ScAl4N5 (I-4m2), -1.5% uniaxial strain along [100] | GGA-PBEsol | energy relative to the unstrained cell: 2.211 meV/atom | uniaxial stress, positive in tension: -4.171 GPa
rhombohedral AlSiTe (No. 166), +4.5% shear strain between [1-100] and [0001] | rev-vdW-DF2 | energy relative to the unstrained cell: 2.511 meV/atom | shear stress: 0.688 GPa
4H hexagonal silver, +1% biaxial strain in the (0001) plane | r²SCAN (remark: doubtful) | energy relative to the unstrained cell: 1.776 meV/atom
Ta3Pd2 (I4/mmm), +2% biaxial strain in the (001) plane, other dimensions held | EAM (force field) | energy relative to the unstrained cell: 15.19 meV/atom | mean in-plane stress, positive in tension: 6.728 GPa
rhombohedral In3Al2P2Sb3 (No. 160), +3% uniaxial strain along [1-100] | PET-OMat-S (machine-learned potential) | energy relative to the unstrained cell: 4.181 meV/atom | uniaxial stress, positive in tension: 1.525 GPa
Al4P2AsSb (Amm2), +1.5% biaxial strain in the (001) plane | PET-OMat-S+D3(BJ) (machine-learned potential) | energy relative to the unstrained cell: 3.301 meV/atom | mean in-plane stress, positive in tension: 1.522 GPa
tetragonal In2Ga2BAs5 (No. 119), +4.5% uniaxial strain along [110] | r²SCAN | energy relative to the unstrained cell: 11.18 meV/atom | uniaxial stress, positive in tension: 3.592 GPa
SiC (P3m1), -3% uniaxial strain along [11-20] | Vashishta (force field) | energy relative to the unstrained cell: 10.10 meV/atom | uniaxial stress, positive in tension: -10.47 GPa
orthorhombic Zr-Co compound Zr3Co (No. 63), +1.5% shear strain between [010] and [001] | PET-OMAD-S (machine-learned potential) | energy relative to the unstrained cell: 0.418 meV/atom | shear stress: 0.486 GPa
anatase-type ZrO2 (I41/amd), +2.4% biaxial strain in the (110) plane | rigid-ion Morse (force field) | energy relative to the unstrained cell: 10.48 meV/atom | mean in-plane stress, positive in tension: 4.860 GPa
In2Ga2AsSb3 (Pmm2), -1% biaxial strain in the (100) plane | SevenNet-0 (machine-learned potential) | energy relative to the unstrained cell: 1.202 meV/atom | mean in-plane stress, positive in tension: -0.605 GPa
tetragonal LaMo2Si2C (No. 123), +0.8% uniaxial strain along [110] | PET-OMAD-S (machine-learned potential) | energy relative to the unstrained cell: 0.550 meV/atom | uniaxial stress, positive in tension: 1.495 GPa
tetragonal manganese gallium germanide (MnGaGe) (No. 129), -2.4% uniaxial strain along [100], other dimensions held | GGA-PBEsol (remark: doubtful) | energy relative to the unstrained cell: 4.515 meV/atom
AlBiSe (P21/m), -1.2% uniaxial strain along [010] | DFT-LDA | energy relative to the unstrained cell: 1.013 meV/atom | uniaxial stress, positive in tension: -0.758 GPa
K2ZnGeCl6 (R3), +3% biaxial strain in the (10-10) plane, other dimensions held | PET-OMAD-S (machine-learned potential) | energy relative to the unstrained cell: 2.768 meV/atom | mean in-plane stress, positive in tension: 0.464 GPa
tetragonal tin silicide (SnSi7) (No. 115), -1.2% biaxial strain in the (001) plane | GGA-PBEsol | energy relative to the unstrained cell: 2.968 meV/atom | mean in-plane stress, positive in tension: -1.856 GPa